crystal	symmetry	system	theory	remark	result	observed
KAcN2H2	Cm	-	r2SCAN meta-GGA	-	theoretical lowest direct bandgap 2.32 eV	-
Mg8TiHg7	P4/mmm	-	r2SCAN meta-GGA	-	modulus of elasticity in shear 28 GPa; modulus of elasticity in tension 73 GPa	-
TcIn14Al16SnSb32	P-42m	-	r²SCAN+rVV10	-	maximum local magnetic moment 3.05 μ_B; spontaneous magnetization 0.03 T	-
K2Ba3Hf2O5ClF5	P4mm	-	r²SCAN+rVV10	-	effective mass of electrons 0.54 m0	-
Ti4NbN5	I4/mmm	-	r2SCAN meta-GGA	-	modulus of elasticity in shear 190 GPa; modulus of elasticity in tension 472 GPa	-
BaSiP2	C2/c	light: sun, lifetime: 1, gap: HSE06, bands: semilocal	HSE06, with r²SCAN's spin-orbit correction	-	theoretical energy gap of the cell's light-absorbing material 1.43 eV	-
Tl2Sn2Te3	R-3m	-	r²SCAN+rVV10	-	theoretical lowest direct bandgap 0.26 eV	-
Sr4ThC9	Im-3m	-	r2SCAN meta-GGA	-	volumetric mass density 4.77 g/cm³; E_compound − E_competing phases 40 meV/atom; cohesive energy 6.00 eV per atom	-
LiAlTe2	P-4m2	(001) surface plane	r²SCAN+rVV10	may be polar	surface energy σ 0.92 J/m²	-
Ti3SiB5	Cmcm	-	r2SCAN meta-GGA	-	atomic volume 9.3 Å³/atom	-
AlN	P4/nmm	-	r²SCAN+rVV10	-	enthalpy of formation -1.07 eV per atom	AlN (wurtzite, P63mc): formation enthalpy -318.4 kJ/mol (300 K)
Cu3O4	C2/c	-	r²SCAN+U+rVV10	-	B0 80 GPa	-
K2SrCu2Ge2Se6	C2	-	the study of doping limits (r²SCAN+rVV10, against HSE06's band edges)	-	EF − EV at the p-type doping limit 0.82 eV; depth of the n-type pinning level below the bottom of the conduction band 1.00 eV; lower of the n-type and p-type doping limits 0.82 eV	-
Nb4V6Pt5B18	P-3m1	-	r2SCAN meta-GGA	-	atomic volume 9.7 Å³/atom	-
GdAg8Hg15ZnB7Se32	P-4	-	r²SCAN+rVV10	-	volumetric mass density 7.23 g/cm³; E_compound − E_competing phases 70 meV/atom; cohesive energy 2.94 eV per atom	-
Mg3TeSe2	Cc	(22-1) surface plane	r²SCAN+rVV10	-	surface energy σ 0.69 J/m²	-
Ti7MoN8	Cmmm	-	r2SCAN meta-GGA	-	E_compound − E_competing phases 30 meV/atom; DOS at EF 0.38 per eV per atom	-
V7Te10	P-1	-	r²SCAN+rVV10	-	atomic volume 24.6 Å³/atom	-
Ag2HgSnS4	Pmn2_1	-	r²SCAN+rVV10	-	B0 59 GPa	-
GdSb18As5S36	P1	-	r²SCAN+rVV10	-	B0 28 GPa	-
Pt3Pb2Te2	R-3m	-	r2SCAN meta-GGA	-	volumetric mass density 12.44 g/cm³; cohesive energy 4.16 eV per atom; DOS at EF 0.42 per eV per atom	-
Mn3Ga7	C2/m	-	r2SCAN meta-GGA	-	volumetric mass density 6.63 g/cm³; E_compound − E_competing phases 148 meV/atom; cohesive energy 2.98 eV per atom; DOS at EF 0.42 per eV per atom	-
GdAlTiO5	P-1	-	r²SCAN+U	the magnetic order is undecided	magnetization M 0.00 μ_B/atom	-
Cs2MgO2	Ibam	-	HSE06 hybrid DFT	-	theoretical lowest direct bandgap 3.95 eV; theoretical E_gap with SO coupling 3.50 eV	-